compound	symmetry	method	remark	effective mass of electrons [mₑ]
Cd2MnI2Cl4	No. 12	r2SCAN+rVV10	-	0.48
Mg3PBrI2	Pm	DFT (PBEsol)	-	0.25
AgZn2AlS3O	No. 8	DFT-LDA	-	0.19
In4AlPAs4	No. 160	r2SCAN+rVV10	-	0.05
K2Ag2ThS4	No. 12	r2SCAN meta-GGA	-	0.61
CdPb4S5	No. 71	DFT (PBEsol)	-	0.19
CdZn2SSe2	No. 119	PBEsol+D3	-	0.11
RbH2I	No. 59	EV93	-	0.80
SrRhO6I	No. 149	r2SCAN meta-GGA	-	0.95
SrGaAs	No. 156	TASK	doubtful	0.32
In4Al2AsP5	No. 156	TASK	-	0.16
Mg2SeTe	No. 123	MS2	-	0.25